Relaxed structures from a DFT study of interstitial C near the interface of SiO2 on 4H-SiC(1-100)

They can include metastable forms and reference structures, such as a clean host or a free molecule. Learned potentials proposed many of the starting structures, and made any amorphous part.

A periodic cell (C161H8O138Si224), relaxed in HSE06:
531
Lattice="12.3112 10.0772 0 -12.3112 10.0772 0 -0.1149 0.7693 25.09" pbc="T T T"
Si -4.682 5.151 0.196
Si 4.518 5.328 0.195
C -7.705 7.147 0.175
C -4.542 7.054 0.208
C 7.778 7.1 0.214
C 4.615 7.227 0.18
H -9.272 10.009 0.166
H 3.041 10.038 0.196
Si -4.676 15.282 0.208
Si 4.528 15.324 0.2
Si 1.478 5.299 0.332
C 1.5 7.19 0.253
Si 1.482 15.362 0.334
C 1.489 17.249 0.257
Si -1.557 5.143 0.372
C -1.563 7.035 0.381
Si -1.56 15.226 0.372
C -1.563 17.117 0.387
Si 3.033 2.803 1.124
C -3.153 4.538 1.145
Si -6.143 7.741 1.064
Si -9.25 7.75 1.137
Si 3.062 7.777 1.149
Si 6.176 7.79 1.075
C -6.131 9.629 1.146
Si 3.027 12.853 1.141
C -3.157 14.62 1.143
C 6.082 14.643 1.07
C -6.235 14.736 1.083
Si -0.006 2.648 1.17
Si -3.116 2.696 1.245
C -0.006 4.536 1.194
C 3.036 4.694 1.202
Si -3.092 7.748 1.212
Si -0.023 7.762 1.194
Si 9.225 7.768 1.218
C -9.256 9.623 1.194
C -3.105 9.645 1.197
C -0.065 9.64 1.213
C 3.049 9.641 1.22
C 6.178 9.669 1.182
C 9.204 9.661 1.201
Si -0.011 12.728 1.177
Si -3.128 12.771 1.228
Si 6.105 12.764 1.16
Si -6.199 12.864 1.154
C -0.009 14.612 1.192
C 3.034 14.741 1.204
Si -0.025 17.835 1.202
C -0.065 19.714 1.21
C 1.543 2.09 2.034
Si -10.797 10.271 2.045
Si -7.702 10.281 2.002
Si 4.6 10.285 2.04
C -7.747 12.186 1.983
C 1.53 12.164 2.05
C 4.556 12.18 2.02
C -1.556 2.082 2.085
Si -4.645 10.266 2.081
Si -1.579 10.262 2.109
Si 1.505 10.274 2.063
Si 7.676 10.273 2.108
Si 10.735 10.266 2.11
C -4.679 12.167 2.065
C -1.569 12.157 2.074
C 7.644 12.165 2.084
Si -6.196 5.211 2.887
Si -3.127 5.211 2.927
Si 6.113 5.252 2.894
C -6.158 7.109 2.863
C 3.06 7.148 2.934
C 6.155 7.143 2.878
Si -3.127 15.293 2.927
C 3.058 17.213 2.926
Si -0.024 5.203 2.961
Si 3.048 5.261 2.962
C -3.099 7.106 2.96
C -0.02 7.104 2.953
Si -0.025 15.28 2.962
Si 3.048 15.325 2.962
C -3.099 17.189 2.963
C -0.021 17.179 2.958
Si -1.561 2.706 3.843
Si 1.521 2.71 3.818
C -4.662 4.594 3.812
C -1.58 4.593 3.826
C 4.59 4.608 3.81
Si -4.644 7.736 3.815
Si -1.559 7.733 3.844
Si 7.671 7.747 3.827
Si -7.703 7.753 3.784
Si 1.517 7.751 3.835
Si 4.608 7.765 3.798
C -10.801 9.637 3.824
C -7.706 9.645 3.791
C -4.641 9.627 3.841
C 1.504 9.638 3.837
C 4.599 9.65 3.82
Si -7.731 12.793 3.788
Si -4.66 12.789 3.827
Si -1.57 12.783 3.837
Si 1.515 12.786 3.827
Si 4.574 12.788 3.809
Si 7.659 12.785 3.84
C -4.666 14.679 3.806
C -1.581 14.67 3.824
C 4.589 14.677 3.815
Si -1.558 17.812 3.848
Si 1.519 17.825 3.831
C 1.516 4.6 3.851
C -1.571 9.622 3.862
C 7.678 9.632 3.861
C 10.744 9.623 3.864
C 1.514 14.675 3.853
Si -0.022 0.187 4.725
C -0.02 2.084 4.712
Si -9.253 10.265 4.693
Si -6.183 10.267 4.702
Si -3.107 10.262 4.732
Si -0.029 10.264 4.73
Si 3.051 10.266 4.709
Si 6.13 10.269 4.717
Si 9.212 10.264 4.742
C -9.257 12.161 4.693
C -6.197 12.161 4.686
C -3.112 12.16 4.714
C -0.03 12.161 4.713
C 3.046 12.161 4.707
C 6.117 12.161 4.697
C 9.208 12.16 4.723
Si -4.65 5.229 5.591
Si -1.573 5.228 5.602
Si 1.507 5.229 5.622
Si 4.59 5.231 5.587
C -7.711 7.127 5.572
C -4.642 7.121 5.591
C -1.563 7.118 5.614
C 1.513 7.123 5.615
C 4.6 7.127 5.58
C 7.671 7.122 5.598
Si -4.65 15.307 5.59
Si -1.573 15.304 5.601
Si 1.507 15.306 5.623
Si 4.591 15.307 5.588
C -1.562 17.195 5.617
C 1.514 17.2 5.613
Si -0.031 2.709 6.484
C -3.105 4.598 6.485
C -0.042 4.598 6.5
C 3.054 4.598 6.496
Si -9.25 7.745 6.482
Si -6.176 7.748 6.472
Si -3.103 7.746 6.491
Si -0.03 7.744 6.506
Si 3.06 7.744 6.487
Si 6.135 7.748 6.478
C -9.26 9.634 6.473
C -6.178 9.636 6.474
C -3.098 9.635 6.501
C -0.03 9.632 6.501
C 3.048 9.633 6.485
C 6.134 9.635 6.486
C 9.217 9.634 6.508
Si -9.265 12.785 6.466
Si -6.186 12.784 6.455
Si -3.103 12.785 6.489
Si -0.036 12.787 6.485
Si 3.043 12.786 6.475
Si 6.126 12.784 6.462
Si 9.212 12.786 6.494
C -6.19 14.672 6.465
C -3.106 14.674 6.483
C -0.042 14.676 6.5
C 3.054 14.676 6.498
C 6.122 14.672 6.467
Si -3.101 17.823 6.496
Si -0.028 17.822 6.505
C -0.026 19.71 6.498
Si -7.72 10.263 7.349
C -7.721 12.157 7.321
C -4.648 12.159 7.347
C 4.589 12.157 7.326
C -1.557 2.09 7.395
C 1.501 2.082 7.352
Si -10.8 10.265 7.371
Si -4.64 10.266 7.366
Si -1.561 10.269 7.395
Si 1.507 10.264 7.377
Si 4.59 10.262 7.356
Si 7.674 10.266 7.372
Si 10.755 10.269 7.396
C -1.562 12.167 7.394
C 1.496 12.159 7.356
C 7.666 12.16 7.352
C -6.167 7.12 8.24
C 6.145 7.118 8.245
Si -6.189 15.304 8.232
Si 6.123 15.305 8.233
Si -3.102 5.231 8.262
Si -0.051 5.228 8.282
Si 3.054 5.224 8.281
C -3.101 7.124 8.266
C -0.038 7.12 8.289
C 3.062 7.119 8.272
Si -3.102 15.307 8.262
Si -0.051 15.305 8.282
Si 3.054 15.303 8.282
C -3.099 17.2 8.269
C -0.037 17.198 8.288
C 3.063 17.197 8.268
Si 1.488 2.699 9.121
C -4.655 4.598 9.093
C 1.489 4.589 9.146
Si -7.688 7.734 9.138
Si 4.622 7.734 9.142
Si -4.636 7.751 9.147
Si 7.676 7.75 9.15
C -7.714 9.618 9.114
C -4.63 9.636 9.137
C 4.597 9.617 9.12
C 7.683 9.636 9.142
Si -7.718 12.784 9.073
Si -4.648 12.787 9.115
Si 1.486 12.776 9.124
Si 4.593 12.784 9.077
Si 7.664 12.788 9.118
C -4.655 14.674 9.091
C 1.488 14.667 9.147
Si -1.558 2.715 9.182
C -1.584 4.607 9.209
C 4.608 4.596 9.163
Si 1.513 7.744 9.153
Si -1.582 7.75 9.182
C -10.808 9.631 9.15
C -1.555 9.64 9.172
C 1.501 9.631 9.154
C 10.759 9.639 9.174
Si -1.56 12.792 9.182
C -1.584 14.684 9.209
C 4.608 14.673 9.164
Si -1.58 17.827 9.183
Si 1.514 17.822 9.151
C -9.258 12.125 9.902
C -6.202 12.149 9.948
C 3.052 12.124 9.904
Si -9.249 10.228 10.001
Si 3.06 10.228 10.005
Si -6.182 10.266 9.984
Si -3.095 10.276 10.04
Si 6.13 10.266 9.988
Si 9.219 10.277 10.042
C 6.11 12.149 9.951
C -3.117 12.159 10.012
C 9.197 12.159 10.014
C -0.013 2.099 10.101
Si -0.024 10.272 10.082
C -0.015 12.176 10.103
Si -0.021 20.349 10.081
Si -4.664 5.236 10.838
Si -4.663 15.313 10.837
Si 1.48 5.236 10.912
C -7.645 7.115 10.923
C -4.632 7.136 10.93
C 1.517 7.127 10.928
C 4.666 7.115 10.926
C 7.68 7.135 10.931
Si 1.48 15.313 10.913
C 1.517 17.204 10.927
Si 4.648 5.221 10.973
Si -1.597 5.258 11.015
C -1.603 7.152 10.989
Si -1.596 15.335 11.015
Si 4.648 15.299 10.974
C -1.601 17.229 10.989
Si -9.276 12.778 11.599
Si 3.034 12.776 11.6
C 3.033 4.588 11.732
C -6.173 9.681 11.749
Si -6.244 12.755 11.699
Si 6.067 12.755 11.702
C 3.032 14.665 11.732
C -3.193 4.566 11.777
Si 3.11 7.696 11.768
Si -6.136 7.808 11.823
Si -0.033 7.762 11.804
Si 6.176 7.807 11.825
C -9.236 9.57 11.783
C 3.075 9.569 11.786
C -3.091 9.699 11.829
C 6.139 9.681 11.752
C 9.222 9.699 11.83
Si -3.103 12.764 11.783
Si 9.209 12.765 11.785
C -6.105 14.627 11.843
C -3.193 14.643 11.776
C 6.207 14.628 11.846
Si -0.031 17.839 11.804
Si 3.111 17.774 11.765
Si -0.013 2.753 11.915
C -0.048 4.649 11.921
Si -3.14 7.823 11.867
C -0.019 9.626 11.879
Si -0.014 12.829 11.918
C -0.048 14.726 11.923
Si -3.138 17.899 11.867
C -0.018 19.704 11.878
C 1.615 2.053 12.641
Si -7.719 10.282 12.637
Si 4.592 10.281 12.64
C 1.614 12.128 12.645
C -7.797 12.171 12.577
C -4.709 12.201 12.622
C 4.514 12.171 12.577
C 7.603 12.201 12.625
C -1.576 2.089 12.704
Si -10.74 10.224 12.68
Si 1.57 10.221 12.684
Si -4.664 10.335 12.658
Si 7.649 10.335 12.66
C -1.578 12.165 12.705
Si -1.551 10.293 12.785
Si 10.763 10.294 12.785
O -3.618 4.945 13.129
O -3.62 15.02 13.129
O 3.279 6.923 13.219
O 3.282 17 13.215
O -0.081 7.1 13.302
O -0.078 17.178 13.303
Si 2.983 5.334 13.436
Si 2.985 15.412 13.435
O -5.927 7.51 13.452
O 6.385 7.509 13.452
O -3.344 7.572 13.497
Si -5.16 14.523 13.504
Si 7.153 14.525 13.507
O -3.342 17.647 13.497
Si 0.076 5.506 13.608
Si 0.079 15.584 13.611
H -1.642 2.479 13.728
H -1.646 12.556 13.729
O 2.12 2.528 13.921
O 2.121 12.605 13.924
O -4.999 12.912 13.86
O 7.314 12.914 13.862
H -7.679 9.831 14.042
H 4.632 9.832 14.045
Si -8.552 12.857 14.11
Si 3.76 12.857 14.11
O 1.559 5.249 14.178
O -10.578 9.724 14.211
O -4.704 9.732 14.173
O 1.733 9.711 14.213
O 7.609 9.73 14.175
O 1.562 15.327 14.179
O 3.994 4.403 14.31
Si -4.657 8.107 14.326
Si 7.657 8.104 14.324
O 3.997 14.481 14.309
O -1.493 9.832 14.359
O 10.821 9.836 14.36
O -5.679 5.12 14.843
O -0.923 5.091 14.805
O -5.689 15.195 14.837
O -0.917 15.17 14.811
O -8.122 12.163 15.476
O 4.193 12.164 15.475
Si 1.763 8.999 15.66
O 2.796 17.822 15.725
Si 1.766 19.081 15.654
O 2.789 7.737 15.75
O -4.656 7.837 15.92
O 7.658 7.83 15.917
Si -1.126 9.419 15.887
O 0.24 18.609 15.947
Si -1.123 19.493 15.886
O 0.235 8.53 15.952
O -1.278 3.093 16.444
Si -0.967 4.679 16.368
Si -0.962 14.759 16.375
Si -6.203 15.235 16.364
Si 6.109 15.238 16.368
O -7.237 6.405 16.456
O 5.078 6.407 16.456
O -1.277 13.174 16.455
O -2.359 8.695 16.608
O -2.35 18.753 16.599
O -10.02 10.092 16.745
O 2.29 10.096 16.742
Si -8.328 7.523 16.819
Si 3.991 7.525 16.832
O -0.787 10.701 16.787
O 11.516 10.695 16.796
Si -8.108 12.912 16.911
Si 4.205 12.914 16.909
O -6.82 13.859 16.946
O 5.492 13.86 16.946
O 2.965 3.852 17.107
O 0.459 4.925 17.132
O -2.176 5.437 17.102
O -7.684 9.016 17.083
O 4.63 9.023 17.081
O 2.964 13.928 17.103
O 0.463 15.002 17.144
O -2.17 15.519 17.109
O -4.879 5.267 17.237
Si 8.511 8.348 17.232
Si -3.808 8.357 17.239
O -4.873 15.339 17.221
Si -0.604 2.035 17.464
Si -0.605 12.111 17.469
O 0.944 2.423 17.708
Si -8.712 10.142 17.711
Si 3.599 10.147 17.707
O 0.943 12.499 17.718
Si 1.539 3.925 17.839
Si 1.543 13.998 17.845
O -8.119 11.638 17.916
O 4.193 11.642 17.915
Si -3.514 5.527 18.006
O -4.544 9.627 17.984
O 7.787 9.63 17.966
Si -3.516 15.598 18.002
O 3.273 7.11 18.227
O 3.231 17.184 18.197
O -3.636 7.136 18.326
O -3.641 17.208 18.325
O -1.264 2.152 18.925
O -1.27 12.208 18.929
O -3.456 14.427 19.139
O -3.447 4.365 19.152
O -9.108 9.589 19.183
O 3.201 9.603 19.181
O 1.804 4.338 19.374
O 1.819 14.399 19.382
Si -8.976 8.008 19.541
Si -4.317 10.193 19.524
Si 8.02 10.199 19.502
Si 3.34 8.029 19.561
O 9.59 9.787 19.638
O -2.744 9.788 19.652
O -4.443 11.855 19.808
O 7.89 11.858 19.78
O -7.485 7.742 20.096
O 4.808 7.789 20.176
Si -3.77 13.328 20.323
Si 8.556 13.319 20.314
O -0.604 18.25 20.349
O -0.62 8.177 20.364
Si -1.021 2.174 20.525
O 2.078 7.638 20.462
O -5.321 9.291 20.492
O 7.012 9.318 20.473
Si -1.037 12.242 20.53
O 2.093 17.696 20.471
Si -1.651 9.38 20.764
Si -1.627 19.463 20.751
Si 1.206 4.36 20.874
Si 1.207 14.414 20.876
O 0.198 3.104 21.017
Si -6.209 8.009 21.045
O 11.547 10.734 21.037
O 0.19 13.167 21.013
O 0.404 15.819 21.049
O -2.402 2.794 21.084
O 0.395 5.76 21.055
Si 0.614 7.366 21.075
Si 6.107 8.081 21.085
O -0.793 10.729 21.058
O -2.413 12.875 21.085
Si 0.618 17.427 21.067
O -5.35 6.638 21.203
O 6.928 6.691 21.262
O 7.787 14.234 21.449
O -4.507 14.284 21.445
O 2.43 4.185 21.951
O -2.635 8.963 21.967
O 9.708 8.995 21.969
O 2.425 14.216 21.962
Si -4.506 5.626 22.166
Si -4.503 15.745 22.175
O -3.071 6.41 22.362
O -3.066 16.533 22.35
O -6.872 8.163 22.508
O 5.502 8.372 22.548
O 0.634 7.914 22.583
O 0.607 17.963 22.579
Si -2.941 7.872 23.082
O -9.39 8.899 23.129
O 2.947 8.978 23.135
Si -2.923 17.985 23.085
O -6.653 13.419 23.426
Si 2.734 4.554 23.497
Si 2.736 14.573 23.51
Si -7.851 8.792 23.6
Si 4.482 8.95 23.634
O -4.997 5.46 23.719
Si 1.42 8.799 23.66
O -11.541 10.286 23.705
O -7.297 10.321 23.679
O 0.79 10.313 23.71
O -4.957 15.589 23.737
Si 1.392 18.845 23.659
O 4.028 5.534 23.771
O 4.971 10.513 23.762
O -4.587 10.86 23.844
O 4.089 15.474 23.779
O 1.422 5.416 23.93
O -4.322 8.197 23.918
O 8.022 8.264 23.933
O 10.5 10.949 23.916
O -1.784 10.954 23.916
O 7.654 10.987 23.887
O 1.458 15.492 23.927
H -1.623 15.582 24.05
H -1.619 5.497 24.052
O -1.674 8.113 24.068
O -1.653 18.197 24.074
Si -6.094 11.019 24.483
C -6.388 12.871 24.471
Si -0.321 1.031 24.582
O 2.877 3.304 24.568
Si -0.302 11.121 24.59
Si 6.18 11.205 24.578
Si -3.211 11.255 24.619
Si 9.078 11.289 24.625
O 2.85 13.33 24.587
O -0.081 2.647 24.785
O -0.079 12.738 24.789
O 5.966 12.811 24.769
O -3.276 12.879 24.822
O 9.091 12.908 24.834
